DFT results

the reaction CH2C* → CH2* + C* on Al/Ru-terminated RuAl(110) was studied in rev-vdW-DF2, where its r‡(C–C), breaking bond equals 2.10 angstrom, its ν_imag of the transition state (magnitude, slab frozen) equals 382 cm^-1, its q_Bader(ads) at the TS equals -1.35 e and its zero-point energy contribution to the forward activation barrier equals -0.10 eV.
the reaction OCCHCO* → CHCO* + CO* on Rh(100) was studied in rev-vdW-DF2, where its r‡(C–C), breaking bond equals 1.78 angstrom, its ν_imag of the transition state (magnitude, slab frozen) equals 345 cm^-1, its q_Bader(ads) at the TS equals -0.60 e and its zero-point energy contribution to the forward activation barrier equals -0.07 eV.